First-principles data

We ran GGA-PBEsol on the (110) surface plane of Ni₅Fe (Pmmm) (6.0 Å thin film) and found that its surface energy is 2.33 J/m2.

We ran MS0 on a Sb substitutional on Ge (SbGe) in GaCa₂GeAs (P2₁/m) (1 out of 6) (remark: doubtful: it includes the strain energy of another functional's geometry) and found that its substitution energy is -0.46 eV.

We ran r²SCAN+D4 on a neutral Cd monovacancy (VCd) in Zn₂CdMgO₄ (Cmmm) (32-atom supercell) and found that its net spin moment of the cell is 1.967 μB and its largest spin moment on one atom is 0.157 μB.

When a Ti substitutional on vanadium (Ti_V) (next to 8 V) in RhV₈ (I4/mmm) (1 out of 24) is calculated with r²SCAN, the substitution energy is 0.36 eV.

When a Sb substitutional on Ir (SbIr) (next to 3 Ir and 7 Si) in Ir₄Si₅ (P2₁/m) (1 out of 16) is calculated with r²SCAN, the lattice constant a is 5.880 Å, the lattice constant b is 3.726 Å, the lattice constant c is 12.37 Å, the mean distance from the doped site to its 10 nearest neighbours is 2.764 Å and the change in volume per atom is 2.320 %.

When CaPbAg2Bi2 (Cm) is calculated with HSE06, the theoretical band gap is 0.00 eV.

When AlGaIn₂P₄ (Pm) is calculated with M11, the theoretical widest gap near the Fermi level is 6.145 eV and the theoretical gap between filled and empty levels is 6.145 eV. As measured, Al0.25Ga0.25In0.5P (alloy, F-43m) has a band gap of 2.25 eV (disordered alloy, at direct-indirect crossover composition).

We ran HSE06 on Ir₅Sc₆Mg (Immm) and found that its density of states within about 0.4 eV of the Fermi level is 0.280 states/eV per atom.

When a nanosheet of VTeSe₄ (C2/m) (2L) is calculated with HSEsol, the ionization energy is 5.76 eV.

When MoReS3Se (Cm) is calculated with rVV10, the density of states within about 0.2 eV of the Fermi level is 0.507 states/eV per atom.

When a W substitutional on Ti (WTi) in PtNb₂Ti (P4₂/mmc) (1 out of 8) is calculated with GGA-PBEsol, the density of states within about 0.4 eV of the Fermi level is 0.914 states/eV per atom.

We ran PBEsol+DMFT on CaAgCu3Ni (Cm) and found that its largest lasting moment of a d shell in the paramagnet is 0.098 μB, its largest instantaneous moment of a d shell is 0.933 μB and its mass enhancement of the quasiparticles is 1.191.

We ran HSE06 on a neutral O monovacancy (VO) in Rh₂SrO₆ (P3̄1m) (27-atom supercell) and found that its net spin moment of the cell is 6 μB and its largest spin moment on one atom is 1.021 μB.

When the (112̄0) surface plane of Zn₂AgSc₄Mg (R3̄m) (4.8 Å thin film) is calculated with HSEsol, the work function is 3.81 eV.

We ran r²SCAN+SOC on a neutral N monovacancy (VN) (2-fold site) in Al₂In₄N₃P₃ (Cm) (36-atom supercell) and found that its density of states within about 0.4 eV of the Fermi level is 0.128 states/eV per atom.

When Co substituting for Ni (site 2 of 3) in Y2Ni4ZnAs3 (C222) (1 in 12) is calculated with r²SCAN (remark: doubtful), the net spin moment of the cell is 2.139 μB.

When CaOCl (C2/m) is calculated with rVV10, the formation energy is -2.41 eV/atom.

We ran vdW-DF3-opt1 on the (010) surface of ZnAl3 (C2/m) (8.4 Å film) (remark: doubtful: it includes the strain energy of another functional's geometry) and found that its surface energy is 1.03 J/m2.

We ran r²SCAN on MoSi2-type Ti2Pd (I4/mmm) and found that its lattice constant a is 3.103 Å and its lattice constant c is 9.950 Å. As measured, it has a = 3.096, c = 10.104 Å (C11b).

We ran PET-OMat-S (machine-learned potential) on Cu₄Ni₃ (C2/m) (remark: without LO-TO splitting) and found that its highest zone-center phonon frequency is 290 cm-1.

When Fe5Pt4Ni4 (P-1) is calculated with HSE12s, the density of states within about 0.4 eV of the Fermi level is 0.291 states/eV per atom, the spin polarisation near the Fermi level is -25.84 % and the largest spin moment on one atom is 3.650 μB.

We ran r²SCAN on a Pb substitutional on As (PbAs) (site 4 of 4) in Zr₇As₄ (P1̄) (1 out of 16) and found that its density of states within about 0.4 eV of the Fermi level is 0.641 states/eV per atom.

When the (100) surface plane of Zn₆Au₂Pd (C2/m) (8.3 Å thin film) is calculated with r²SCAN, the work function is 4.23 eV.

We ran HSE06 on the (010) surface plane of HfSc₅N₆ (C2/m) (4.7 Å thin film) and found that its theoretical band gap is 0.00 eV.

When HfBe₂ (P6/mmm) is calculated with r²SCAN, the density of states within about 0.2 eV of the Fermi level is 0.487 states/eV per atom and the mean Fermi velocity is 5.577 10⁵ m/s.

We ran SevenNet-l3i5 (machine-learned potential) on Ni₅V (C2/m) and found that its volume is 10.9 Å³/atom.

We ran PBEsol+DMFT on Cr₂Mo₄WTiC₈ (Fmm2) and found that its largest lasting moment of a d shell in the paramagnet is 0.097 μB, its largest instantaneous moment of a d shell is 1.846 μB and its mass enhancement of the quasiparticles is 1.087.

When the (110) surface plane of NiPd₂Pt₂Fe₅ (P4mm) (5.6 Å thin film) is calculated with HSE12, the density of states within about 0.2 eV of the Fermi level is 0.227 states/eV per atom and the largest spin moment on one atom is 3.628 μB.

We ran r²SCAN on CoFe₃Mo (P1) (remark: doubtful) and found that its density of states within about 0.4 eV of the Fermi level is 0.572 states/eV per atom, its spin polarisation near the Fermi level is -9.61 %, its shear modulus (Hill average) is 94.08 GPa, its Young's modulus (Hill average) is 243.8 GPa, its largest spin moment on one atom is 2.728 μB and its Poisson's ratio (Hill average) is 0.296.

When the (010) surface plane of CuNi₆Fe₅ (Cmmm) (15.8 Å thin film) is calculated with GGA-PBEsol, the density of states within about 0.2 eV of the Fermi level is 0.836 states/eV per atom, the spin polarisation near the Fermi level is -52.03 % and the largest spin moment on one atom is 3.026 μB.

We ran vdW-DF3-opt1 on a W substitutional on Pd (WPd) in kotulskite (PdTe) (P6₃/mmc) (1 out of 16) and found that its density of states within about 0.4 eV of the Fermi level is 0.600 states/eV per atom.

When HfV6Sn6 (P6/mmm) is calculated with PET-MAD-S 1.6 (machine-learned potential) (remark: without LO-TO splitting), the highest zone-center phonon frequency is 293 cm-1.